Computed values

1. CsVS2 (space group C2/c): v2-sregTM calculated bandgap 0.3 eV
2. Cd2PbRb2S4 (space group No. 12): r2SCAN volume 29 Å^3/atom
3. Hg2SSe (space group No. 115): PET-MAD-S 1.6 (machine-learned potential) maximum phonon frequency at Γ (simulation cell) 252.0 cm^-1
4. SrZn2Cl4F2 (space group C2/m): PBEsol+D3 (remark: doubtful: it includes the strain energy of another functional's geometry) enthalpy of formation -2.0 eV per atom
5. Pb2SSe (space group No. 166): LDA volume 26 Å^3/atom
6. Fe2GeTa (space group No. 225): mBEEF density of states within about 0.2 eV of the Fermi energy 0.603 states/eV per atom, average v_F 1.740 10⁵ m/s, spin polarization around the Fermi energy 99.48 %, largest single-site spin moment (m_max) 0.678 μ_B
7. Ba10CaLa (space group No. 139), (100) plane strained biaxially by +1%: PBEsol lowest ω_opt(Γ) (< 0 if imaginary) 26.32 cm^-1
8. ZnCuSi (space group F-43m): HISS+SOC calculated bandgap 0.0 eV
9. AlCu7 (space group No. 187): WC (remark: doubtful) density of states within about 0.2 eV of the Fermi energy 0.235 states/eV per atom
10. Zr2CoNi (space group P21/m): r2SCAN+rVV10 density of states within about 0.2 eV of the Fermi energy 0.807 states/eV per atom
11. GaRu4Sc2Zn (space group No. 123): r2SCAN theoretical density 8.846 g/cm^3, mean nearest-neighbour distance 2.670 Å, lattice parameter along the a axis 4.370 Å, unit cell dimension c 6.186 Å, average of the 8 shortest interatomic distances from the Ru site 2.677 Å
12. CuSb2Zn (space group No. 38): PBEsol electron-phonon resistivity at 300 K 14 μΩ cm
13. Al2As5Ga2In (space group No. 119): PET-OMAD-S (machine-learned potential) elastic constant C44 43.02 GPa, ν_H 0.279, estimated Vickers hardness (empirical correlation) 4.931 GPa, longitudinal sound speed in the polycrystalline material 4.731 km s⁻¹, speed of sound (shear waves, polycrystal) 2.621 km s⁻¹, θ_D from elastic constants 302.0 K
14. Cs3K2AuSb2 (space group R-3m): rVV10 effective mass of electrons 0.18 m_0
15. LaCuO3 (space group R-3c): r2SCAN+D3(BJ) density of states within about 0.4 eV of the Fermi energy 0.237 states/eV per atom
16. AlCuRu2 (space group No. 123): AM05 enthalpy of formation -0.1 eV per atom
17. BaCu3O4 (space group No. 65), +3% biaxial (010) strain at constant perpendicular cell length: PET-OMat-S (machine-learned potential) total energy per atom referenced to zero strain 14.51 meV atom⁻¹, average in-plane normal stress (+ tensile, − compressive) 4.697 GPa
18. AsISr2 (space group No. 166): AFQMC cohesive energy of the solid 3.577 eV per atom
19. Ir4ScSr (space group No. 216), lattice fixed to that of SrYIr4: HSE06 density of states within about 0.2 eV of the Fermi energy 0.695 states/eV per atom
20. GePb4S3Se2 (space group No. 107): optB88-vdW calculated minimum direct band gap 0.694 eV
21. Li4ZnN2 (space group R-3m): r2SCAN50 calculated minimum direct band gap 5.810 eV
22. GeSe2 (space group No. 166), lattice fixed to that of PtSe2: HSE06 calculated bandgap 0.0 eV [experimental value: unstrained GeSe2 (amorphous): optical gap 2.2 eV (optical absorption)]
23. B4ScY (space group No. 191): PBEsol bulk modulus B 185 GPa
24. Cd2O8Zr3 (space group No. 12): LDA enthalpy of formation -3.0 eV per atom